crystal; theory; remark; hole barrier from the lower sheet into the upper [eV]
vertical WTe2/WSeTe heterostructure of monolayers; r2SCAN+rVV10 with HSE06 band edges; this method failed a lab check: barrier for holes; 0.0334
ZrSeS on SnSe2; r2SCAN+rVV10 with HSE06 band edges; this method failed a lab check: barrier for holes; -0.263
vertical Mo0.25W0.75Te2/PbI2 heterostructure of monolayers; r2SCAN+rVV10 with HSE06 band edges; this method failed a lab check: barrier for holes; -1.96
vertical AlOCl/SnS heterostructure of monolayers; r2SCAN+rVV10 with HSE06 band edges; this method failed a lab check: barrier for holes; 3.87
vertical GaSe/MoSe2 heterostructure of monolayers; r2SCAN+rVV10 with HSE06 band edges; this method failed a lab check: barrier for holes; 0.723
vertical ZrSe3/WS2 heterostructure of monolayers; r2SCAN+rVV10 with HSE06 band edges; this method failed a lab check: barrier for holes; -0.0264
InOBr on Bi2Te2Se; r2SCAN+rVV10 with HSE06 band edges; this method failed a lab check: barrier for holes; 2.30
vertical MgI2/MoSeS heterostructure of monolayers; r2SCAN+rVV10 with HSE06 band edges; this method failed a lab check: barrier for holes; 0.480
vertical ZrNCl/GeS heterostructure of monolayers; r2SCAN+rVV10 with HSE06 band edges; this method failed a lab check: barrier for holes; 1.93
ZrSSe on PtSe2; r2SCAN+rVV10 with HSE06 band edges; this method failed a lab check: barrier for holes; 0.416
vertical HfS2/HfNI heterostructure of monolayers; r2SCAN+rVV10 with HSE06 band edges; this method failed a lab check: barrier for holes; 1.65
vertical WS2/ZrSe2 heterostructure of monolayers; r2SCAN+rVV10 with HSE06 band edges; this method failed a lab check: barrier for holes; -0.118